low-density a-InGaZnO$_4$ (ρ = 5.24 g/cm³), O atom (bonded to 1 In, 1 Ga and 1 Zn; 3.36 Å from the defect) at an O vacancy (charge +2; the missing O was bonded to 2 Ga and 2 Zn; nearest metals Zn at 1.8 Å, Zn at 2.5 Å, Ga at 2.5 Å, Ga at 2.6 Å and Zn at 3.5 Å)
functional: LAK on r²SCAN geometries
remark: such values missed their lab check; a learned potential made the glass; includes a lasting rearrangement of the glass
C_Q (e²qQ/h) of ¹⁷O: 4.99 MHz

amorphous In-Ga-Zn oxide (In:Ga:Zn = 4:2:3), O atom (bonded to 1 In, 1 Ga and 2 Zn; 3.60 Å from the defect) at interstitial H (charge -1; as a hydroxyl; nearest metals In at 2.4 Å, In at 2.5 Å, Ga at 2.9 Å, Ga at 2.9 Å and In at 3.1 Å)
functional: DFT-r2SCAN
remark: such values missed their lab check; a learned potential made the glass; it may ionize in a larger cell; metals trap two of the electrons, and in HSE06 such forms are almost never as stable as charge +1; includes a lasting rearrangement of the glass
C_Q (e²qQ/h) of ¹⁷O: -2.68 MHz
η (EFG): 0.29

amorphous oxide with a metal composition of In:Ga:Zn = 1:3:6, O atom (bonded to 1 In, 1 Ga and 2 Zn at 1.93 to 2.10 Å), defect-free, quenched sample 2
functional: DFT-r2SCAN
remark: such values missed their lab check; a learned potential made the glass
C_Q (e²qQ/h) of ¹⁷O: -2.54 MHz
η (EFG): 0.42